DFT results

| Crystal | System | Method | Remark | Passivation reaction energy (negative if exothermic) exchanging atoms with black P and Si (Fermi level at mid-gap of Si) [eV] |
|---|---|---|---|---|
| Si dangling bond (backed by three O) with P in place of the Si near the interface of SiO2 on Si(001) (model 2) | d_int = 2.6 Å (in a-SiO2, from interface #1) | HISS | one site in one model; not checked against measurements | 0.52 |